Calculated properties

| formula | symmetry | system | theory | remark | result |
|---|---|---|---|---|---|
| Ir_6 on clean W-terminated WC(0001) | - | minimum-energy surface-parallel geometry | r2SCAN+rVV10 | - | shortest Ir-Ir distance within the cluster 2.67 Å; shortest distance to a surface W atom 2.50 Å; net Bader charge on the cluster -3.79 e; net Hirshfeld spin moment on the cluster 1.2 μB; adhesion energy against the free cluster frozen in this shape (positive if bound) 27.37 eV |
| a-InGaZnO (In:Ga:Zn = 10:1:1) | - | O atom (bonded to 3 In and 1 Zn; 3.01 Å from the defect) at an O vacancy (charge 0; the missing O was bonded to 3 In; nearest metals In at 1.5 Å, In at 1.9 Å, In at 2.6 Å, In at 3.0 Å and In at 3.5 Å) | r2SCAN meta-GGA | not checked against measurements; a learned potential made the glass; with the core hole its sign may differ | initial-state O 1s binding-energy shift (relative to its element's mean in the defect-free film) 0.33 eV; initial-state O 1s binding-energy shift (relative to the same atom without the defect) 0.23 eV |
| one Pd atom on free-standing monolayer 1H-MoS2 with one S vacancy in the top face, under 4% biaxial tensile strain | - | - | HSE06+rVV10 on r2SCAN+rVV10 geometries | the same calculation in r2SCAN+rVV10 missed its lab check | binding energy (at its deepest site, against the free atom, positive if bound) 4.43 eV; energy relative to the free atom (at the transition state for passing through) -1.35 eV; energy relative to an adatom on the pristine sheet (at its deepest site) -2.05 eV; energy relative to an adatom on the pristine sheet (at the transition state for passing through) 1.03 eV |
| gas-phase dissociative ionization e⁻ + 4-ClC6H4NH2 → C6H4Cl (SMILES Clc1cc[c]cc1) + NH2⁺ + 2 e⁻ | - | parent molecule: 4-chloroaniline | r2SCAN-D4//ωB97X-D3(BJ) | - | thermochemical threshold energy at 0 K 15.28 eV |
| α-cristobalite SiO2(101) with 4.9 Si-H per nm² | - | O atom (in OH; bonded to H, and to Si of the surface) of reacted atomic O (turned into OH (with H from the slab, on Si)), adsorbed at an areal density of 0.61/nm² | HSE06 ΔSCF on r2SCAN+rVV10 geometries | not checked against measurements; other products may be lower | core-level O 1s binding-energy shift (relative to O bonded to 2 H in gaseous H2O) -1.39 eV |
| Al2O3 | - | primary O recoil, corundum structure, PKA coordinated by 4 Al, 190-atom supercell, T = 0 K, recoil away from a neighbor about 3° off that bond axis, 45° from the direction to a bonded neighbor, 60° from the c axis, impact parameter 1.0 Å with the O atom 4.5 Å ahead | r2SCAN molecular dynamics | this method missed its lab check in oxides; from the kinematics of one head-on collision with a free atom | minimum H ion energy to give the threshold recoil (for any lasting damage) 153 eV; minimum He ion energy to give the threshold recoil (for any lasting damage) 53.4 eV; minimum B ion energy to give the threshold recoil (for any lasting damage) 35.5 eV; minimum F ion energy to give the threshold recoil (for any lasting damage) 34.5 eV; minimum Ar ion energy to give the threshold recoil (for any lasting damage) 41.9 eV; minimum As ion energy to give the threshold recoil (for any lasting damage) 59.0 eV |
| dissociative ionization of gaseous GeCl(OH)3 into Ge(OH)3 + Cl⁺ + 2 e⁻ by electron impact | - | - | CCSD(T)//ωB97X-D3(BJ) | not checked against measurements | thermochemical threshold energy at 0 K 17.08 eV |
| amorphous hydrogenated silicon carbonitride (a-SiCN:H) containing 39 at.% hydrogen (Si36N22C28H54 model) | - | reaction Si-N + HF → Si-F + H-N of one molecule with one Si-N bond, a single 1.73 Å bond taken as typical, Si under attack has 1 Si–H and 3 Si–N bonds, leaving N bridges 3 Si with angles of 100° and 131° to the attacked bond | PBE0-D3(BJ) on r2SCAN+rVV10 geometries | the same calculation in r2SCAN+rVV10 missed its lab check on reaction energies; the glass is a bond-switching model; the attacked bond doesn't fully break | reaction energy (from the free gas and the empty glass, negative if favourable) -0.21 eV |
| gas-phase dissociative electron attachment e⁻ + ZnH(OMe) → Zn(OMe) + H⁻ | - | - | PBE0-D3(BJ)//ωB97X-D3(BJ) | not checked against measurements | thermochemical threshold energy at 0 K 2.71 eV |
| gaseous GeH3(OMe) | - | name: methoxygermane | ωB97X-D3(BJ) | - | largest H-Ge-O angle 109 degrees |
| bond scission of adsorbed CCHO that gives CCO* and H* on ruthenium (10-15) | - | - | optB88-vdW//rev-vdW-DF2 | the same calculation in rev-vdW-DF2 missed its lab check | activation barrier from the adsorbed reactant 0.85 eV |
| gas-phase dissociative electron attachment e⁻ + InHMe → InMe + H⁻ | - | - | r2SCAN-D4//ωB97X-D3(BJ) | not checked against measurements | thermochemical threshold energy at 0 K 0.83 eV |
| bare AlN (10-10) substrate | - | Cl atom (bonded to Al, and to Al of the surface; one of 2 alike) of intact adsorbed AlCl3, adsorbed at an areal density of 1.08/nm² | HSE06 ΔSCF on r2SCAN+rVV10 geometries | its lab check passed, but had no case like this; at best metastable, as a reacted form is lower | core-level Cl 2p3/2 binding energy (from the vacuum level of the adsorbate-free surface, calibrated to one measured line) 204.23 eV |
| the reaction CH3NH* → CH2NH* + H* on Si-terminated Mo5Si3(110) | - | - | harmonic transition-state theory on r2SCAN+rVV10//rev-vdW-DF2 | the same calculation in rev-vdW-DF2 missed its lab check on barriers | log10 of the forward rate constant in s⁻¹ (200 °C) -5.3; log10 of the forward rate constant in s⁻¹ (300 °C) -2.1; log10 of the forward rate constant in s⁻¹ (400 °C) 0.2; log10 of the backward rate constant in s⁻¹ (300 °C, per site at unit coverages) -2.5 |
| β-Si3N4(0001) (clean surface) | - | etch step SF4(g) → 3 F (each on 1 Si) + SF (on 1 N), with the surface's Si-N parted (SF4 breaking its S-F bond), supercell cross-section 1.50 nm² | r2SCAN+rVV10 | not checked against measurements; the surface is metastable, as it has a lower form | reaction energy (from the separated reactants to the product) -8.43 eV |
| CH3 adsorbed on Al-terminated θ-CuAl2(001) precovered with 4.1 CH3 per nm² | - | 1.46 nm² cell | rev-vdW-DF2 | the surface itself rearranges | shortest bond from adsorbate C to surface Al 1.98 Å; C-H bond length within the adsorbate 1.10 Å |
| gas-phase reaction WF6 + SiH4 → WHF5 + SiH3F | - | - | ωB97M-V//PBE0-D3(BJ) | not checked against measurements | activation enthalpy at 298 K (one step, from separated reactants) 109.2 kJ/mol; Gibbs energy of activation at 298 K and 1 bar (one step, from separated reactants) 147 kJ/mol; Gibbs energy of activation at 500 K and 1 bar (one step, from separated reactants) 174 kJ/mol; Gibbs energy of activation at 700 K and 1 bar (one step, from separated reactants) 202 kJ/mol |
| silicon nitride wet-etch step in which water, aided by H3PO4, cleaves the Si–N bond of Si(OH)2-NH in the ring cluster model Si(OH)2NH(SiH2NH)2 in aqueous solution | - | 3 additional explicit H₂O, etchant at 1 mol L⁻¹, alternative pathway (associative) rather than the lowest found | ωB97M-V/SMD//B3LYP-D4 | this method missed its lab check; ωB97M-V's Si-N barriers are far below those from measured etch rates | Gibbs energy barrier at 25 °C (largest rise from the reactants or any minimum reached first) 45.5 kJ/mol |
| diamond cubic Si | - | As_i center, Δμ_i = 0 for all elements, relative to the elemental phases | HSE06 hybrid DFT | a lower state may be missing; not checked against measurements | formation energy with Fermi level in mid gap 4.00 eV; most stable charge with Fermi level in mid gap 0.00 e; formation energy with Fermi level at valence band top (charge +1) 3.45 eV; formation energy with Fermi level at valence band top (charge 0) 4.00 eV; formation energy with Fermi level at valence band top (charge -1) 4.91 eV |
| monoclinic ZrO2 | P21/c | N on O's site next to interstitial H, charge -1, spin 1/2, on the O site with 3 Zr at a mean 2.09 Å, about C1 symmetry, nucleus: Zr with 6 O at 2.13 to 2.28 Å, 1 N at 2.17 Å and 1 H at 2.41 Å, with the most spin | HSE06 hybrid DFT | hardly checked against measurements for such a metal; this charge is never the stable one; much of the isotropic part may be the PAW potential's error; the isotropic part is numerically unsure by about 3 MHz; the orbital term is left out, and may be large; the isotropic part lacks core polarization | isotropic ⁹¹Zr hyperfine coupling a 53.3 MHz |
| iPrOH adsorbed on W(110), with half a layer of O in threefold hollows (2×1) | - | molecular adsorbate, areal density 0.88 nm⁻² | r2SCAN+rVV10 | - | net Bader charge on the adsorbate 0.08 e; work function change on adsorption -1.05 eV |
| Ag_Si in IrSi(011) (Si termination, depth 2.7 Å) | - | axes chosen so that b < a < c | RPBE on rescaled rev-vdW-DF2 geometries | the same calculation in rev-vdW-DF2 missed its lab check on pure metals | substitution energy (Ag taken from solid Ag, Si returned to solid Si) 3.57 eV |
| δ-Ni2Si(100) slab in which one Ni atom 3.8 Å below the Ni-terminated surface is replaced by Si | - | shortest axis b, longest axis c, silicon relaxes out of the lattice site | r2SCAN+rVV10 on rescaled rev-vdW-DF2 geometries | the same calculation in rev-vdW-DF2 missed its lab check on pure metals; the clean slab may be magnetic; run without spin, though it may be magnetic; a host atom moved far off its site | substitution energy (Si taken from solid Si, Ni returned to ferromagnetic solid Ni) 0.59 eV |
| amorphous HfO2 with 6.7 OH per nm² | - | reaction O-H* + MoCl5 → O-MoCl4* + HCl, 1.19 nm² cell, gas at 10 Pa | transition-state theory on ωB97M-V//r2SCAN+rVV10 | r2SCAN+rVV10 missed its lab check on sticking probabilities; one patch of a glass that a learned potential made; the saddle may be that of another motion; with estimated vibrations | log10 of the reaction probability per collision (250 °C) 0.0 |
| a-InGaZnO (In:Ga:Zn = 2:1:2) | - | O atom (bonded to 1 In and 2 Ga; 2.96 Å from the defect) at an O vacancy (charge 0; the missing O was bonded to 1 In and 2 Ga; nearest metals Ga at 1.6 Å, Ga at 1.6 Å, In at 2.7 Å, Ga at 3.2 Å and Zn at 3.3 Å) | HSE06 on r2SCAN geometries | such values missed their lab check; a learned potential made the glass; the sign means little, as η is near 1 | quadrupole coupling C_Q of ¹⁷O 4.92 MHz |
| wurtzite AlN co-doped with Ca (12.5% of cation sites) and Hf (12.5% of cation sites) | - | zero pressure, one Al36Ca6Hf6N48 SQS | HSE06 hybrid DFT | the same calculation in r2SCAN+rVV10 missed its lab check | optical permittivity perpendicular to c 4.59; optical permittivity along c 4.80 |
| Ga vacancy near the interface of Al2O3 on GaN(0001) | - | interface 2: N-polar GaN(000-1) against Al2O3, site 4.2 Å into GaN with 4 N neighbours | HISS | one site in one model; shallow levels aren't counted; the defect moves or rebonds away from this site; includes a wider rearrangement of the stack | stable charge with the Fermi level at the VBM of GaN 4 e; stable charge with the Fermi level at the CBM of GaN -3 e |
| the Mo2N (fcc metal with ordered N in half of its octahedral holes)(001) / bcc W(110) junction | - | listed from the bottom up, matched at 3:8 surface cells, strained by up to 2.7%, each crystal's close-packed rows turned from the last one's by 8° | r2SCAN meta-GGA | an idealized interface | net Bader charge per area of the lower Mo2N -0.8 e/nm²; net Bader charge per area of the upper W 0.8 e/nm² |
| Ta | Im-3m, no. 229 | under uniaxial tension along [210], all other stress components relaxed | r2SCAN meta-GGA | - | volume change (at 15% tensile strain) 4.7 %; volume change (at 17.5% tensile strain) 5.3 %; volume change (at 18.8% tensile strain) 5.5 %; volume change (at 20% tensile strain) 5.4 % |
| gas-phase dissociative ionization e⁻ + GaMe(OH)2 → GaMe(OH) + OH⁺ + 2 e⁻ | - | - | PBE0-D3(BJ)//ωB97X-D3(BJ) | not checked against measurements | thermochemical threshold energy at 0 K 17.27 eV |
| gas-phase reaction WF6 + SiH3NHSiH3 → W(N(SiH3)2)F5 + HF | - | second reactant: a molecular model of an imide bridge; surface modeled: silicon nitride | ωB97X-D3(BJ) | - | reaction entropy at 298 K and 1 bar -21.1 J/(mol K); zero-point contribution to the reaction enthalpy -5.6 kJ/mol |
| C dangling bond back-bonded to three Si atoms near the interface of SiO2 on the polar (0001) and (000-1) faces of 4H-SiC | - | 0.8 Å into the 4H-SiC from interface 2, the C face, (000-1), of 4H-SiC against SiO2, total charge 0, reaction: C• + HF → C-F + H | r2SCAN meta-GGA | one path at one site in one model; not checked against measurements | forward barrier 3.18 eV; reverse barrier 0.60 eV; reaction energy (final less initial state) 2.58 eV |